Calculations on triclinic Sr6MnInB6O18 [No. 2] (at 300 kelvin) with r2SCAN+U yield a cubic-to-harmonic force ratio in percent at classical thermal displacements of 14, a four-phonon percentage of the total scattering rate of heat-carrying phonons of 5 and a percentage of κ_lat carried by phonon coherences of 16.
With r2SCAN, we obtain for D022 Al3V (at 300 kelvin) a cubic-to-harmonic force ratio in percent at classical thermal displacements of 12, a four-phonon percentage of the total scattering rate of heat-carrying phonons of 15 and a percentage of κ_lat carried by phonon coherences of 0.00.